At the r2SCAN+SOC level, a neutral W vacancy (site 1 of 2) in WIr2Rh (Amm2) (32-atom cell) shows a DOS within ~0.4 eV of EF of 0.582 states/eV per atom. According to DFT-PBEsol, trigonal CoCu3Sn6 (#156) has a DOS within ~0.4 eV of EF of 0.460 states/eV per atom and a mixing energy relative to Cu2Sn3 and Co2Sn3 in the P63/mmc structure of -4.829 meV atom⁻¹. According to DFT-HSE06, a neutral silicon antisite on the palladium site (Si(Pd)) (site 3 of 3) in monoclinic Pd3NiSi4 (#6) (32-atom cell) has a DOS within ~0.4 eV of EF of 0.235 states/eV per atom. At the DFT-r2SCAN level, a neutral bismuth antisite on the nickel site (Bi(Ni)) in hexagonal Ni3In2Bi (#187) (36-atom cell) shows a DOS within ~0.4 eV of EF of 0.495 states/eV per atom. At the DFT-PBEsol level, monoclinic ordered Hf0.5Zr0.5Ga (#5) shows a DOS within ~0.4 eV of EF of 0.585 states/eV per atom. According to DFT-r2SCAN, a neutral germanium vacancy (V(Ge)) (site 3 of 4) in trigonal Sn7Ge4Si (#156) (36-atom cell) has a DOS within ~0.4 eV of EF of 0.220 states/eV per atom. At the MS2 level, an antimony-on-ruthenium substitution (Sb(Ru)) in pyrite-type ruthenium dioxide (1 in 8) shows a DOS within ~0.4 eV of EF of 0.529 states/eV per atom. At the DFT (LDA) level, a zirconium-on-tantalum substitution (Zr(Ta)) in Heusler TaCo2Al (1 in 8) shows a DOS within ~0.4 eV of EF of 0.764 states/eV per atom, a spin polarization near EF of -1.58 %, a net spin magnetic moment per cell of 11.57 Bohr magnetons and a largest single-site spin moment (m_max) of 0.754 Bohr magnetons. At the DFT-PBEsol level, a molybdenum-on-tungsten substitution (Mo(W)) in hexagonal Nb4WC2N3 (#187) (1 in 4) shows a DOS within ~0.4 eV of EF of 0.344 states/eV per atom. At the DFT-r2SCAN level, a titanium-on-hafnium substitution (Ti(Hf)) in hexagonal ScHfPt4Al2 (#187) (1 in 4) shows a DOS within ~0.4 eV of EF of 0.477 states/eV per atom. According to r2SCAN+D3(BJ), a neutral selenium vacancy (V(Se)) (site 2 of 5) in trigonal HfPt3Se5Te3 (#156) (36-atom cell) has a DOS within ~0.4 eV of EF of 0.312 states/eV per atom. At the DFT-PBEsol level, a neutral tantalum vacancy (V(Ta)) in tetragonal Mg3TaIr4 (#123) (32-atom cell) shows a DOS within ~0.4 eV of EF of 0.464 states/eV per atom.